DFT results

Within SevenNet-0 (machine-learned potential), a neutral Zr vacancy in Sc2Zr2Ag (I4/mmm) (25-atom cell, from the pure elements) is found to have an energy of formation of 1.42 eV.
Within DFT (r2SCAN), a (010) slab of ordered Cs$_{0.75}$Na$_{0.25}$Te (Immm, orthorhombic) (9.7 Å slab) is found to have a work function Φ of 3.55 eV.